We ran r2SCAN+SOC on Ir2SiZr (Cmcm) and found that its volume is 16 Å³ per atom.
When SrZn2AlSi (I4mm) is calculated with PET-MAD-S 1.6 (machine-learned potential), the bulk modulus is 62 GPa.
We ran DFT-PBEsol on Pb6S7Sn (R-3) and found that its shear modulus (Hill average) is 32.76 GPa, its Young's modulus (Hill average) is 83.16 GPa, its elastic constant C11 is 101.8 GPa, its elastic constant C12 is 31.45 GPa and its elastic constant C13 is 46.96 GPa.
We ran SevenNet-0 (machine-learned potential) on Ag4O5Te (I4/m) and found that its bulk modulus is 62 GPa.
We ran DFT-r2SCAN on Rb3KZn2SnPb (Pm) and found that its electron effective mass is 0.54 electron masses.
When CsRbTe3 (Cmc21) is calculated with DFT-r2SCAN, the volume is 45 Å³ per atom.
We ran N12 on a neutral Ti vacancy in TiNi5As (P4/mmm) (28-atom cell, from the pure elements) (remark: doubtful: it includes the strain energy of another functional's geometry) and found that its formation energy is 3.1 eV.
When the GdTe2 (100) surface (P4/nmm) (6.6 Å film) is calculated with DFT-PBEsol, the spin polarisation near the Fermi level is -22.39 % and the largest spin moment on one atom is 6.945 μB.